{"compound": "silicon-I", "system": "interstitial germanium (Ge(i)), total spin moment of 0 μB in the 0 charge state and 1 μB in the -1 charge state", "method": "HISS", "mass-weighted displacement ΔQ between charge states 0 and -1 [amu^½ Å]": 1.07, "maximum ionic displacement between the 0 and -1 charge states [angstrom]": 0.07}
{"compound": "monoclinic hafnium oxide", "system": "niobium-vacancy pair (Nb(Hf)–v(O)), O site in a shell of 4 Hf, mean radius 2.20 Å, charge states -2 and -3 with net moments of 1 μB and 2 μB respectively, the -3 state being metastable", "method": "HSE", "remark": "one charge would lose its carrier to a band", "mass-weighted displacement ΔQ between charge states -2 and -3 [amu^½ Å]": 2.52, "maximum ionic displacement between the -2 and -3 charge states [angstrom]": 0.18}
{"compound": "alpha-quartz SiO2", "space_group": "P3221", "system": "As on O's site, net spin 1 μB at charge +2 and 0 μB at charge +1, in a metastable form at charge +1", "method": "r²SCAN", "remark": "it has rearranged away from the named sites; a lower electronic state was found; a lower state was found", "mass-weighted displacement ΔQ between charge states +2 and +1 [amu^½ Å]": 2.17, "maximum ionic displacement between the +2 and +1 charge states [angstrom]": 0.14}
{"compound": "4H-silicon carbide", "system": "substitutional boron impurity at the carbon site (B(C)), quasi-cubic C site, spin moment 1 μB in charge state 0 and 0 μB in charge state -1", "method": "HSE", "mass-weighted displacement ΔQ between charge states 0 and -1 [amu^½ Å]": 0.77, "maximum ionic displacement between the 0 and -1 charge states [angstrom]": 0.07}
{"compound": "corundum (alumina)", "system": "substitutional ruthenium impurity at the aluminum site (Ru(Al)), total spin moment of 3 μB in the +2 charge state and 2 μB in the +1 charge state", "method": "HISS", "mass-weighted displacement ΔQ between charge states +2 and +1 [amu^½ Å]": 0.96, "maximum ionic displacement between the +2 and +1 charge states [angstrom]": 0.09}
{"compound": "beta-Si3N4", "space_group": "P63/m", "system": "Bi on Si's site, net spin 0 μB at charge -1 and 1 μB at charge -2", "method": "DD-r2SCAN", "remark": "it has rearranged away from the named sites", "mass-weighted displacement ΔQ between charge states -1 and -2 [amu^½ Å]": 3.09, "maximum ionic displacement between the -1 and -2 charge states [angstrom]": 0.19}
{"compound": "hexagonal gallium nitride", "system": "substitutional silver impurity at the gallium site (Ag(Ga)), total spin moment of 3 μB in the +1 charge state and 2 μB in the 0 charge state", "method": "HISS", "mass-weighted displacement ΔQ between charge states +1 and 0 [amu^½ Å]": 1.36, "maximum ionic displacement between the +1 and 0 charge states [angstrom]": 0.06}